Within LAK, GeO2 (I41/amd) (remark: doubtful: it includes the strain energy of another functional's geometry) is found to have a structural energy difference relative to the Ima2 form of -51.06 meV/atom.
Within GGA-PBEsol, alpha-quartz SiO2 (P3221) is found to have a structural energy difference relative to the Ima2 form of -5.02 meV/atom.